Calculated properties

1. L12 Ag3In, +5.4% shear strain between [110] and [001]: r²SCAN density of states within about 0.2 eV of the Fermi energy 0.289 states/eV per atom, avg. Fermi velocity v_F 12.57 10⁵ m/s, σ_shear 1.614 GPa
2. BaLaHf2O5 (P4/mmm): GGA-PBEsol density of states within about 0.2 eV of the Fermi energy 0.199 states/eV per atom, G_VRH 87.04 GPa, Hill-averaged Young's modulus 219.4 GPa, stiffness matrix element C11 378.0 GPa, stiffness matrix element C12 111.2 GPa, stiffness matrix element C13 64.05 GPa
3. Ti3TaZn2 (P-3m1), on the lattice of Ti3TaSn2: r²SCAN+SOC density of states within about 0.2 eV of the Fermi energy 1.337 states/eV per atom
4. LaAg2Al2 (I4/mmm), -0.75% biaxial strain in the (110) plane: GGA-PBEsol density of states within about 0.2 eV of the Fermi energy 0.621 states/eV per atom, ΔE vs. the undeformed cell 0.748 meV atom⁻¹, average in-plane stress (tensile positive) -0.842 GPa
5. Cu3In (Pm-3m): LDA density of states within about 0.2 eV of the Fermi energy 0.273 states/eV per atom, avg. Fermi velocity v_F 11.93 10⁵ m/s
6. FeMn2Pb (F-43m): PBEsol+SOC (remark: not the ground state) density of states within about 0.2 eV of the Fermi energy 1.339 states/eV per atom, maximum local spin moment 3.392 μ_B, maximum absolute site-resolved orbital moment m_orb 0.094 μ_B
7. CaGeRu2Si (I4mm), on the lattice of CaCo2SiGe: optPBE-vdW density of states within about 0.2 eV of the Fermi energy 0.679 states/eV per atom
8. AlC4Hf2Ti (Pmmm): GGA-PBEsol density of states within about 0.2 eV of the Fermi energy 0.322 states/eV per atom, G_VRH 146.8 GPa, Hill-averaged Young's modulus 362.4 GPa, Voigt-Reuss-Hill Poisson ratio ν_VRH 0.234, v_L (polycrystal) 6.895 km s⁻¹, aggregate shear-wave velocity V_S 4.061 km s⁻¹
9. CPb5Si2 (Cmm2): r²SCAN density of states within about 0.2 eV of the Fermi energy 0.450 states/eV per atom
10. MnFe2Co3 (P4/mmm), +2.4% biaxial strain in the (110) plane: r²SCAN density of states within about 0.2 eV of the Fermi energy 0.238 states/eV per atom, spin polarisation near the Fermi level 21.30 %, maximum local spin moment 3.448 μ_B, ΔE vs. the undeformed cell 16.55 meV atom⁻¹, average in-plane stress (tensile positive) 8.987 GPa
11. CuMo5 (Cmmm): optB86b-vdW density of states within about 0.2 eV of the Fermi energy 1.089 states/eV per atom
12. Mo3Ta (P2/m): LDA (VWN) density of states within about 0.2 eV of the Fermi energy 0.464 states/eV per atom, avg. Fermi velocity v_F 7.201 10⁵ m/s
13. Ag3B (P6322): vdW-DF-cx density of states within about 0.2 eV of the Fermi energy 0.150 states/eV per atom
14. MgOSr3 (Pm-3m): r²SCAN (remark: doubtful) density of states within about 0.2 eV of the Fermi energy 0.705 states/eV per atom
15. I2Lu2Pb (R-3m), -2.25% biaxial strain in the (0001) plane, other dimensions held: LDA density of states within about 0.2 eV of the Fermi energy 0.226 states/eV per atom
16. BaCaFeSe6Sr (F-43m): optB88-vdW+SOC density of states within about 0.2 eV of the Fermi energy 0.893 states/eV per atom, maximum local spin moment 1.961 μ_B, maximum absolute site-resolved orbital moment m_orb 0.124 μ_B